Calculated properties

BaCuInSe3 in No. 63 / r²SCAN+rVV10 / Ba 5p electron count per atom (filled states): 6.0 / occupied Ba 5p band centre relative to the VBM: -13.17 eV / Cu 3d electron count per atom (filled states): 9.8 / occupied Cu 3d band centre relative to the VBM: -1.57 eV / In 5s electron count per atom (filled states): 1.0 / occupied In 5s band centre relative to the VBM: -6.36 eV
Li2CoSnO4 in C2 / r²SCAN+U / Co 3d electron count per atom (filled states): 7.2 / occupied Co 3d band centre relative to the VBM: -2.48 eV / Sn 5s electron count per atom (filled states): 0.6 / occupied Sn 5s band centre relative to the VBM: -7.27 eV / Sn 5p electron count per atom (filled states): 0.9 / occupied Sn 5p band centre relative to the VBM: -5.04 eV
SrIr4In2Ge4 in I-42m / r²SCAN / Ge 4s electron count per atom (filled states): 1.4 / occupied Ge 4s band centre relative to the VBM: -9.06 eV / Ge 4p electron count per atom (filled states): 2.8 / occupied Ge 4p band centre relative to the VBM: -3.72 eV
Cs2Sr(TeO3)2 in No. 166 / r²SCAN / O 2p electron count per atom (filled states): 5.1 / occupied O 2p band centre relative to the VBM: -1.79 eV